HISS predicts that W3V5 (space group Cmmm) has a theoretical band gap of 0.0 eV.